Computed values

Formula	Symmetry	Functional	Plasma frequency ωp [eV]	Fermi velocity vF (rms) [×10⁵ m/s]	ρ0λ product [×10⁻¹⁶ Ω m²]	min. plasma freq. [eV]	ħω_p (max) [eV]	Resistivity × MFP along the best axis [×10⁻¹⁶ Ω m²]
Ir2 Mg3 Ni1	Cmmm, orthorhombic	r²SCAN	5.37	6.65	11.8	4.64	6.01	9.40